Computed values

With DFT-r2SCAN, we obtain for an O atom (bonded to 2 In and 1 Ga; 3.87 Å from the defect) at an O vacancy (charge +2; the missing O was bonded to 3 In; nearest metals In at 2.1 Å, In at 2.2 Å, In at 2.2 Å, Zn at 3.0 Å and In at 3.2 Å) in amorphous form of InGaZnO4 (remark: not checked against measurements; a learned potential made the glass; without the cell's charged background, about 0.2 eV higher per unit of positive charge; with the core hole its sign may differ) an initial-state O 1s binding-energy shift (relative to its element's mean in the defect-free film) of -0.21 eV and an initial-state O 1s binding-energy shift (relative to the same atom without the defect) of -0.41 eV.